{"compound": "a-InGaZnO (In:Ga:Zn = 3:1:1)", "system": "In atom (bonded to 6 O; to 5 O without the defect; 3.64 Å from the defect) at interstitial H (charge -1; as H on metal; nearest metals In at 1.8 Å, In at 2.2 Å, In at 2.8 Å, Ga at 3.6 Å and In at 3.6 Å)", "method": "HSE06 on r2SCAN geometries", "remark": "such values missed their lab check, which had only other elements; a learned potential made the glass; the structure isn't a minimum in HSE06; usually not the lowest form at this charge; includes a lasting rearrangement of the glass", "quadrupole coupling C_Q of ¹¹⁵In [MHz]": -264}
{"compound": "amorphous indium gallium oxide with an atomic In:Ga ratio of 2:1", "system": "In atom (with a share of the trapped electrons; neighbours O at 2.16, 2.18, 2.25, 2.39 and 2.46 Å; nearest metal In at 2.81 Å; 3.01 Å from the defect) at interstitial H (charge -1; as a hydroxyl; nearest metals Ga at 2.4 Å, In at 2.5 Å, In at 2.6 Å, In at 2.6 Å and In at 2.9 Å)", "method": "LAK on r2SCAN geometries", "remark": "such values missed their lab check, which had only other elements; a learned potential made the glass; it may ionize in a larger cell; metals trap two of the electrons, and in HSE06 such forms are almost never as stable as charge +1", "quadrupole coupling C_Q of ¹¹⁵In [MHz]": -223, "field-gradient asymmetry η": 0.68}